Task: estimate the rev-vdW-DF2 result for an ordered monolayer of the phosphonic acid C2H7O3P (R-PO(OH)2 → RPO3H* + ½ H2, R = ethyl) on bare Mo(110) (4.77 molecules per nm², 1 per cell) (remark: this kind of calculation missed its lab check).
Answer: monolayer thickness (from the uncoated surface's top atom to the molecules', not counting H) 5.1 Å

Q: What does rev-vdW-DF2 give for an ordered monolayer of the carboxylic acid C13H10O2 (R-COOH → RCOO* + ½ H2, R = biphenyl-4-yl) on bare Ru(0001) substrate (molecules packed at 4.54 per nm², 2 to a cell) (remark: this kind of calculation missed its lab check)?
A: The monolayer thickness (from the uncoated surface's top atom to the molecules', not counting H) is 11.3 Å.